## SnHfGeSiO8 in Imm2, orthorhombic
WC results
electron band mass: 0.29 m₀